{"compound": "LiNbO3", "space_group": "R3m", "method": "HSE06 hybrid DFT", "theoretical density [g/cc]": 3.994, "⟨dNN⟩ [angstrom]": 1.880, "lattice parameter a [angstrom]": 5.499, "cell parameter along the c axis [angstrom]": 7.043, "Li-site bond length averaged over the 12 nearest neighbours [angstrom]": 2.738, "measured": "LiNbO3 (R3c): density 4700 kg/m³ (single crystal, trigonal 3m)"}
{"compound": "Hf2Ru3N5", "space_group": "I4/mmm", "method": "r2SCAN meta-GGA", "theoretical density [g/cc]": 11.46, "⟨dNN⟩ [angstrom]": 2.143, "lattice parameter a [angstrom]": 3.101, "cell parameter along the c axis [angstrom]": 22.00, "Ru-site bond length averaged over the 6 nearest neighbours [angstrom]": 2.189}